| Crystal | Case | Method | Remark | Shortest Mg-Mg distance within the cluster [Å] | Shortest distance to a surface N atom [Å] | Net Bader charge on the cluster [e] | Net Hirshfeld spin moment on the cluster [μB] | Adhesion energy against the free cluster frozen in this shape (positive if bound) [eV] |
|---|---|---|---|---|---|---|---|---|
| 2-atom Mg cluster on the unpassivated (001) surface of β-Mo2N-type tetragonal W2N | lowest-energy 2D structure, lying flat | DFT-PBEsol | the surface is metastable, as it has a lower form | 3.10 | 2.12 | 2.11 | 0.0 | 4.24 |
| supported Mg_3 cluster on NH2- and NH-covered β-Si3N4(10-10) (4.5 and 4.5 per nm², respectively) | most stable isomer not lying flat on the surface | r2SCAN+rVV10 | - | 3.02 | 2.20 | 0.27 | 0.0 | 1.42 |